First-principles data

Compound, System, Method, Perpendicular distance from the mid-plane of the sheet [Å], Au Bader charge [e], Site-projected moment of Au (Hirshfeld scheme) [μB], Total magnetization [μB], Nearest-neighbour Au–Te distance [Å], Deformation energy of the sheet [eV]
one Au atom on suspended single-layer 1H-MoTe2 containing one Mo vacancy, at the saddle point for penetration through the sheet, r2SCAN+rVV10, 3.56, -0.22, 0.02, 3, 2.61, 0.46